Computed values

* the gas-phase ion-pair formation e⁻ + SnH2(NH3) → SnH2⁻ + NH3⁺ + e⁻: ωB97M-V//ωB97X-D3(BJ) (remark: not checked against measurements) 0 K thermochemical threshold energy 9.78 eV
* Cl atom elimination from MoCl5(OH) upon gas-phase electron capture to leave the MoCl4(OH)⁻ anion: ωB97M-V//ωB97X-D3(BJ) (remark: not checked against measurements; far from the other functionals) 0 K thermochemical threshold energy -3.18 eV
* appearance of O⁺ from gaseous TeO3 under electron impact (co-products: TeO2 + 2 e⁻): CCSD(T)//ωB97X-D3(BJ) (remark: not checked against measurements) 0 K thermochemical threshold energy 15.41 eV
* gas-phase ion-pair formation e⁻ + MoCp(CO)(NO) → Mo(CO)(NO)⁺ + Cp⁻ + e⁻: B2GP-PLYP-D3(BJ)//ωB97X-D3(BJ) (remark: not checked against measurements; the double hybrid and the other functionals disagree) 0 K thermochemical threshold energy 10.98 eV
* the gas-phase dissociative electron attachment e⁻ + BEt3 → BEt2 + C2H5⁻: CCSD(T)//ωB97X-D3(BJ) (remark: not checked against measurements) 0 K thermochemical threshold energy 4.48 eV
* electron-induced heterolytic cleavage TiCl2I → TiClI⁺ + Cl⁻ in the gas phase: CCSD(T)//ωB97X-D3(BJ) (remark: not checked against measurements) 0 K thermochemical threshold energy 8.91 eV
* gas-phase dissociative ionization e⁻ + Mo(NtBu)(NH2)2 → Mo(NH2)2⁺ + NtBu + 2 e⁻: r²SCAN-D4//ωB97X-D3(BJ) (remark: not checked against measurements; a ground state's spin is unsure) 0 K thermochemical threshold energy 11.08 eV
* gas-phase DI channel e⁻ + HfO2 → 2e⁻ + HfO⁺ + O: CCSD(T)//ωB97X-D3(BJ) (remark: not checked against measurements) 0 K thermochemical threshold energy 13.17 eV